Cd2 H1 N1 in R-3m, No. 166 by LDA (remark: without LO-TO splitting) => top optical phonon 567 cm-1
ordered In0.5Al0.5P0.25Sb0.75 in Pmm2, No. 25 by HSE06 => energy of formation -0.28 eV/atom
Co1 In1 Ir1 Ti1 in F-43m, No. 216, keeping the ScIrCoIn lattice by r2SCAN => net moment 0.26 μB/atom
Ca1 Ga1 H5 in P2_1, No. 4, (001) biaxial strain, ε = +1% by SevenNet-l3i5 (machine-learned potential) (remark: without LO-TO splitting) => top optical phonon 2039 cm-1
MgZnO2 in P-6m2, at 3 GPa by PET-OMat-S (machine-learned potential) => volume 11.4 Å³/atom
2H-WS2 in P63/mmc, +0.75% biaxial strain in the (0001) plane by LDA => energy relative to the unstrained cell 1.877 meV/atom, mean in-plane stress, positive in tension 2.309 GPa
Br1 Cs1 H1 O1 Rb1 in Cm, No. 8 by SCAN0 (remark: doubtful: the cells may differ in a second way, such as a distortion that only some of them made, so their differences needn't come from the stated change) => calculated band gap 5.65 eV
Al3 Ru4 Zr1 in P4/mmm, No. 123 by PBEsol (remark: without LO-TO splitting) => top optical phonon 350 cm-1